Calculated properties

Rh adatom on Pt(100)
functional: r2SCAN+rVV10
remark: functionals disagree on its spin
shortest distance to an Pt atom at the transition state of the lowest-barrier hop: 2.42 Å
vertical distance above the clean surface's outermost atom at the saddle of the minimum-barrier hop: 1.83 Å
net Bader charge at the saddle point of the lowest-energy hopping path: 0.30 e
absolute Hirshfeld spin moment of the adatom at the saddle point of the easiest hop: 1.44 μB